- amorphous InGaZnO4 quenched at 3 K/ps, O atom (bonded to 1 In, 1 Ga and 2 Zn; 2.88 Å from the defect) at an O vacancy holding one H (charge +1; as H on metal; the missing O was bonded to 1 Ga and 2 Zn; nearest metals Ga at 1.5 Å, Zn at 2.0 Å, Zn at 2.6 Å, Ga at 2.9 Å and Ga at 2.9 Å): r²SCAN (remark: such values missed their lab check; a learned potential made the glass; includes a lasting rearrangement of the glass) ¹⁷O QCC (C_Q) -1.53 MHz, EFG asymmetry parameter η 0.12